Sc2ZrGaC (P4/mmm), on the lattice of Sc2TiGaC by DFT (PBEsol) => lowest ω_opt(Γ) (< 0 if imaginary) 139.4 1/cm
L12 Pt3Sn, biaxial ε∥ = +0.5%, (111) plane by r2SCAN meta-GGA => lowest ω_opt(Γ) (< 0 if imaginary) 83.52 1/cm
V6Pd2CuAu (Amm2), under uniaxial strain of -3% in the [001] direction, other dimensions fixed by DFT (PBEsol) => lowest ω_opt(Γ) (< 0 if imaginary) 68.81 1/cm
RaSrPd2O6 (P3m1) by DFT (PBEsol) => lowest ω_opt(Γ) (< 0 if imaginary) -58.26 1/cm, mean electronic dielectric constant ε∞ 5.622, static refractive index n(0) averaged over directions 2.371, extraordinary minus ordinary refractive index 0.661